First-principles data

At the DFT-r2SCAN level, magnesium silicide (Mg3Si2) (P4_32_12) shows a mean Bader basin volume (Mg) of 6.9 Å³ and a mean Bader basin volume (Si) of 36.5 Å³.